Calculated properties

When indium manganese nickel oxide (In2MnNiO6) in P21/c is calculated with HSE06 hybrid DFT, the mean atomic volume is 10 Å³ per atom.